Within HSE06, CuAlW2O8 in P2/c, no. 13 is found to have a calculated band-gap energy of 1.7 eV.
Within r2SCAN, Ca3Pd2Pt7 in R-3m, no. 166 is found to have a Pd-site Vzz of -5.86 ×10²¹ V/m², an EFG asymmetry (Pd) of 0.00, a modulus of the palladium nuclear quadrupole coupling e²Qq/h of 93.5 MHz and a highest nuclear quadrupole resonance frequency of palladium of 28.0 MHz.